Computed values

| Compound | Case | Method | Remark | Reaction energy of the ligand's uptake [eV] |
|---|---|---|---|---|
| bare monoclinic ZrO2(-111) | reaction Zr(OCH3)2* + CH3OH(g) → Zr(OCH3)3* + H* (on O) at a top Zr atom (originally bonded to 6 O), 1.33 nm² cell | RPBE//r²SCAN+rVV10 | not checked against measurements; a state may be metastable | 0.04 |